First-principles data

Crystal, Symmetry, Functional, Result
intermetallic PdGa8, "I4/mmm, No. 139", r²SCAN, Im ε_inter at ħω = 0.5 eV 218; Im ε_inter at ħω = 0.75 eV 112; Im ε_inter at ħω = 1 eV 56; Im ε_inter at ħω = 1.25 eV 40; Im ε_inter at ħω = 1.5 eV 32; Im ε_inter at ħω = 2 eV 20
intermetallic Sr3Pd8Zn, "R3m, No. 160", r²SCAN, small-sphere absorption in water over the 400–700 nm range 20 μm²/μm³; small-sphere absorption in water over the 700–1350 nm range 4.9 μm²/μm³
cesium thallium palladium bromide (CsTlPdBr4), "Pmmm, No. 47", r2SCAN+rVV10 shifted to the HSE06 gap, refractive index in the long-wavelength limit 1.94; ε∞ 3.75; index of refraction n for 589 nm light 2.02; double refraction at long wavelengths 0.225; birefringence at a wavelength of 589 nm 0.291; photon energy at which the direct absorption coefficient reaches 1 μm⁻¹ 3.36 eV
francium magnesium vanadium fluoride (FrMgVF6), "Imma, No. 74", r2SCAN+U, E_form -3.44 eV/atom
Pb2Np3S8, C2/m, r2SCAN+rVV10, E above hull 95 meV/atom; crystal binding energy relative to isolated atoms 4.90 eV/atom; density 6.25 g/cm3; energy of formation including the spin-orbit interaction -1.349 eV/atom
Co2NiRh3, Cmmm, r²SCAN, Vzz(Ni) -0.58 ×10²¹ V/m²; quadrupole asymmetry parameter for nickel 0.30; absolute value of eQV_zz/h at the nickel nucleus 2.27 MHz; highest-frequency Ni NQR line 1.15 MHz
C16H8S4Se4, "P-1, No. 2", r2SCAN+rVV10 shifted to the HSE06 gap, photon energy at which the direct absorption coefficient reaches 1 μm⁻¹ 3.56 eV; theoretical absorption threshold measured from the band-gap energy 0.14 eV; photon energy at which the direct absorption coefficient reaches 10 μm⁻¹ 3.68 eV; absorption coefficient at 589 nm from direct transitions 0.00 per μm; ideal PCE at 0.5 μm absorber thickness (direct transitions only) 1.0 %
rubidium magnesium indium chloride (Rb2Mg2InCl7), "I4/mmm, No. 139", r2SCAN + spin-orbit coupling, spin splitting of the valence band 0.00 meV; spin-splitting coefficient αVB 0.00 eV Å; conduction band spin-splitting energy 0.00 meV; linear spin-splitting coefficient of the conduction band 0.00 eV Å